First-principles data

At the WC level, Fe4Ti3Si (Im-3m, No. 229) shows a density of states within about 0.2 eV of the Fermi level of 0.186 states/eV per atom.
At the PET-OMat-S (machine-learned potential) level, CoNi7Si2Ge2 (Pm, No. 6) (at a pressure of 10 GPa) shows a volume of 11 Å³ per atom.
At the MACE-MPA-0 (machine-learned potential) level, Fe2Pd8Co (C2/m) shows a formation energy of 0.0 eV per atom.
According to GW (G0W0 from r2SCAN), TlVF8 (Amm2) (+2% uniaxial strain along [001]) has a calculated band gap of 4.1 eV.
According to WC, Ni2GeO4 (Fd-3m) (at 7.5 GPa) has a magnetic moment of 0.6 μB per atom.
According to DFT-PBEsol, AuSn4InSb4 (P2, No. 3) (uniaxial strain ε = -0.5% along [001]) (remark: doubtful) has a density of states within about 0.2 eV of the Fermi level of 0.492 states/eV per atom.
According to PBEsol+D3, N (P63/mmc) (-2% biaxial strain in the (0001) plane) has an electron effective mass of 1.70 electron masses.
At the TASK level, ε-W2C (uniaxial [0001] strain of +1.6%, laterally clamped) shows a density of states within about 0.2 eV of the Fermi level of 0.538 states/eV per atom.
At the DFT-r2SCAN level, Ba4CuAgAu2O8 (I4/mmm, No. 139) (at a pressure of 10 GPa) shows a volume of 16 Å³ per atom.
At the MS1 level, Ta2Ir5Co (Amm2) (remark: doubtful: it includes the strain energy of another functional's geometry) shows a formation energy of -0.6 eV per atom.
According to DFT (LDA), Ti3IrPd2Ge2Si (Amm2, No. 38) has a volume of 15 Å³ per atom.
At the DFT (LDA) level, InMo (P4/nmm, No. 129) shows a density of states within about 0.2 eV of the Fermi level of 0.514 states/eV per atom.
According to DFT-PBEsol, ordered In0.75Ga0.25P (I-42m, No. 121) has a shear modulus (Hill average) of 36.30 GPa, a Young's modulus (Hill average) of 92.96 GPa, an elastic constant C11 of 102.7 GPa, an elastic constant C12 of 54.45 GPa and an elastic constant C13 of 54.63 GPa.
At the DFT-PBEsol level, Ni5Si (Cmmm, No. 65) ((001) biaxial strain, ε = +0.8%) shows a magnetic moment of 0.1 μB per atom.
According to DFT-HSE06, LiSc2BiO6 (R3, No. 146) ((0001) biaxial strain, ε = -1.5%) has a strain normal to the (0001) plane of 1.152 %.
According to r2SCAN+D3(BJ), Sn3SSe5 (Cm, No. 8) has a hole mass (harmonic mean over directions) of 0.441 m_e.
According to optB86b-vdW, Fe6GaIn (P4/mmm) has a magnetic moment of 1.7 μB per atom.
According to MACE-MPA-0 (machine-learned potential), Mg4IrNiIn2 (P-6m2) has an elastic constant C44 of 27.91 GPa, a Poisson's ratio (Hill average) of 0.320, a longitudinal speed of sound in a polycrystal of 4.115 km/s, a transverse speed of sound in a polycrystal of 2.119 km/s and an elastic Debye temperature of 262.7 K.
At the r2SCAN+rVV10 level, Fe4PtNi (P6/mmm, No. 191) ((0001) biaxial strain, ε = +2%) shows a density of states within about 0.2 eV of the Fermi level of 1.061 states/eV per atom, a spin polarisation near the Fermi level of -75.10 % and a largest spin moment on one atom of 2.926 μB.
According to DFT-HSE06, TaAl2O4 (Imma) (on the lattice of TaGa2O4) has a density of states within about 0.4 eV of the Fermi level of 0.288 states/eV per atom.
According to DFT (LDA), h-BN (P6_3/mmc, No. 194) ((0001) biaxial strain, ε = -1.5%) (remark: doubtful) has a hole mass (harmonic mean over directions) of 0.885 m_e.
At the DFT-r2SCAN level, InGaAl5P7 (R3m, No. 160) ((0001) biaxial strain, ε = +2%) shows a calculated smallest direct gap of 1.705 eV.
According to PET-OMat-S (machine-learned potential), HfTiZr4Si4 (P4/m, No. 83) ((001) biaxial strain, ε = -1%) has an energy relative to the unstrained cell of 2.533 meV/atom and a mean in-plane stress, positive in tension of -2.220 GPa.
At the DFT-PBEsol level, MgZrCoRh (P-42m) shows an elastic constant C33 of 238.1 GPa, an elastic constant C44 of 69.21 GPa, a Poisson's ratio (Hill average) of 0.311, a longitudinal speed of sound in a polycrystal of 5.552 km/s, a transverse speed of sound in a polycrystal of 2.909 km/s and an elastic Debye temperature of 391.6 K.